First-principles data

hydroxylated α-cristobalite SiO2(101) (single silanols, 4.9 OH/nm²), C atom (bonded to H, 2 C and Al; one of 3 alike) of intact adsorbed Al(iPr)3, adsorbed at a surface density of 0.61 × 10¹⁴ per cm² by r2SCAN on r2SCAN+rVV10 geometries -> initial-state Bader charge of C (no core hole) -0.56 e, Q_Bader of C (final state, incl. core-hole charge) -1.24 e, Bader electrons gained by the adsorbate upon core-hole creation (overestimates the charge transfer) 0.06, initial-state ΔBE(C 1s) range across like atoms (max − min) 0.41 eV